DFT results

According to transition-state theory on CCSD(T)//PBE0-D3(BJ), the gas-phase reaction TaCl4(OiPr) → TaCl4(OH) + propene (remark: not checked against measurements) has a log10 of the high-pressure rate constant in s⁻¹ (200 °C) of -3.6, a log10 of the high-pressure rate constant in s⁻¹ (300 °C) of -0.5 and a log10 of the high-pressure rate constant in s⁻¹ (400 °C) of 1.7.